crystal  space group  case  measured  theory  remark  electron affinity [eV]
alumina  R-3  (11-20) face, film 7.2 angstroms in thickness  Al2O3 (phase not stated): electron affinity = 1 eV  HSE06@PBE  -  3.3
GaIn5Te2Se4  -  freestanding sheet  -  LDA  doubtful  4.6
rock-salt zinc oxide  Fm-3m  (110) face, film 6.1 angstroms in thickness  ZnO (wurtzite, P63mc): electron affinity = 4.35 eV  BLYP+D3  -  4.7
AgHF2  R-3m  (10-10) surface, 8.9 Å film  -  r2SCAN  -  5.5
ZrO2  Pca21  (100) surface, 5.3 Å film  ZrO2 (phase not stated): electron affinity = 2.5 eV  LDA  -  3.9
yellow thallium iodide  -  freestanding sheet, 1 ML  TlI (Cmcm): electron affinity = 3 eV (p-type)  r2SCAN  -  2.2
NbSiC2  P63mc  (11-20) surface, 6.4 Å film  -  PBEsol  -  3.7
wurtzite CdSe  P63mc  (11-20) surface, 8.6 Å film  CdSe (wurtzite, P63mc): electron affinity = 4.95 eV (300 K)  BLYP+D3(BJ)  -  4.1
Pt3S2Se4  C2/m  freestanding sheet, layer count 2  -  rev-vdW-DF2  -  4.9
ordered Mg0.25Cd0.75O  Cm  (010) face, film 8.9 angstroms in thickness  -  LDA  -  5.3
In4GaP3As2  R3m  (11-20) surface, 6.2 Å film  -  LAK  -  4.5
chalcopyrite copper aluminum disulfide  -  (110) face, film 5.7 angstroms in thickness  -  PBE  -  4.6
tetragonal bismuth oxychloride  P4/nmm  freestanding sheet, layer count 2  -  r²SCAN+D4  -  4.7
SnPbSeTe  R3m  (11-20) face, film 8.8 angstroms in thickness  -  PBEsol  -  3.9
ordered Sc0.8Al0.2N  Immm  (010) face, film 8.9 angstroms in thickness  -  LAK  -  2.9
c-silicon  -  (111) face, slab thickness 19.0 Å, H-passivated  -  PBE  -  3.9